First-principles data

Task: estimate the GFN1-xTB (tight binding) result for a carbon-for-germanium substitution (site 5 of 6) in Ge6Si5Sn in P3m1 (4.17% C).
Answer: calculated HOMO-LUMO energy gap ΔEHL 0.000 eV

Task: estimate the Stillinger-Weber (force field) result for ordered ZnS0.6Te0.1Se0.3 in P1.
Answer: polycrystalline shear modulus in the Voigt-Reuss-Hill approximation 33.93 GPa, Young's modulus E in the Hill approximation 89.47 GPa, maximum zone-centre vibrational frequency of the computational cell 446.5 1/cm and mixing enthalpy with respect to C2 Zn5S3Se2 and C2 Zn5S3Te2 4.313 meV atom⁻¹

Task: estimate the RPBE result for the cubic GeTe (100) surface in Fm-3m (18.0 Å film) (remark: doubtful: the cells may differ in a second way, such as a distortion that only some of them made, so their differences needn't come from the stated change).
Answer: ionization potential (IP) 4.15 eV

Task: estimate the GGA-PBE result for the (110) surface of Ga2PAs in C2/m (7.6 Å film).
Answer: mean nearest-neighbour distance 2.379 Å, extent of the slab's atomic coordinates along the surface normal 7.153 Å and shortest interatomic distance d_min 2.133 Å

Task: estimate the GGA-PBE result for the MnP-type NiSi (001) surface in Pnma (14.0 Å film).
Answer: work function 4.50 eV
Experiment gives NiSi (Pnma) a work function of 4.82 eV.

Task: estimate the PET-MAD-S 1.6 (machine-learned potential) result for the (100) surface of matlockite (PbFCl) in P4/nmm (10.2 Å film).
Answer: surface energy 0.38 J/m²

Q: What does SevenNet-0 (machine-learned potential) give for a sheet of GaIn5Se5Te?
A: The formation enthalpy is -0.51 eV per atom.

Q: What does DFT-LDA give for the trigonal Te (0001) surface in P3_121 (5.9 Å film)?
A: The calculated E_gap is 0.53 eV.
As measured, bulk Te (P3121) has a band gap of 0.33 eV.

Task: estimate the r²SCAN result for Ta in Im-3m.
Answer: density of states N(E) averaged over approximately EF ± 0.4 eV 1.298 states/eV per atom

Task: estimate the CHGNet 0.3.0 (machine-learned potential) result for ordered Al0.5Ga0.5P in P-4m2.
Answer: maximum zone-centre vibrational frequency of the computational cell 293.2 1/cm

Task: estimate the GGA-PBEsol result for the CN2Ta3 (010) surface in Ama2 (13.5 Å film).
Answer: surface energy 3.82 J/m²

Q: What does optB88-vdW give for a neutral tin vacancy in ordered Sn0.125Si0.375Ge0.5 in Amm2 (32-atom cell, from the pure elements) (remark: doubtful: it includes the strain energy of another functional's geometry)?
A: The E_f is 0.96 eV.

Q: What does GGA-PBE give for PtSi4TiZr2 in Pm?
A: The cell length a is 5.270 Å, the b-axis length is 3.830 Å, the c lattice constant is 6.509 Å and the conventional unit cell angle β is 96.92 °.

Q: What does DFT-LDA give for an iodine-for-selenium substitution (site 2 of 3) in ordered W0.5Mo0.5S1.25Se0.75 in P3m1 (16.7% I)?
A: The calculated HOMO-LUMO energy gap ΔEHL is 0.000 eV.

Task: estimate the LAK result for CHf2NZr in R3m (remark: doubtful: the average over energy may be far from the value at the Fermi level itself, and can even change the other way).
Answer: density of states N(E) averaged over approximately EF ± 0.4 eV 0.445 states/eV per atom

Q: What does GGA-PBEsol give for Si4TiV in P2/c?
A: The density of states N(E) averaged over approximately EF ± 0.4 eV is 0.392 states/eV per atom.

Q: What does GGA-PBE give for a fluorine-for-oxygen substitution (site 1 of 2) in Al3O6Sc in R3 (1 in 24)?
A: The total spin magnetic moment of the cell is 0.926 μ_B and the largest single-site spin moment (m_max) is 0.257 μ_B.

Task: estimate the PBE+D3(BJ) result for an antimony-for-tellurium substitution in MoReS3Te in P3m1 (1 in 4).
Answer: density of states N(E) averaged over approximately EF ± 0.4 eV 0.277 states/eV per atom

Q: What does GGA-PBEsol give for the ordered In0.5Ga0.5P0.5As0.5 (11-20) surface in P3m1 (4.1 Å film)?
A: The surface energy is 0.52 J/m².

Task: estimate the GGA-PBEsol result for a (110) slab of O2Ti(B) in C2/m (3.6 Å film).
Answer: E_vac − E_CBM 4.31 eV
As measured, TiO2 (phase not stated) has an electron affinity of 4.8 eV (single crystal, (110) face, derived from measured work function minus bulk Fermi level depth, UPS and conductivity).

Task: estimate the rev-vdW-DF2 result for O2SbTl in P4mm (under -2.25% of biaxial strain in the (001) plane (on the ordered crystal's own axes)) (remark: doubtful).
Answer: c lattice constant 5.395 Å

Q: What does GGA-PBE give for the AuCuPtRu (110) surface in Pmm2 (6.7 Å film)?
A: The density of states N(E) averaged over approximately EF ± 0.2 eV is 1.155 states/eV per atom, the spin polarization P close to the Fermi level is -1.86 % and the largest single-site spin moment (m_max) is 0.770 μ_B.

Task: estimate the GGA-PBE result for ordered In0.5Al0.25Ga0.25S0.5Te0.5 in C2 (remark: doubtful).
Answer: electron effective mass 0.56 m_e

Task: estimate the PBE+D3(BJ) result for 1T-Se2Ti.
Answer: cell length a 3.481 Å and c lattice constant 5.861 Å
Experimentally, it has a = 3.53, c = 6 Å (CdI2 type).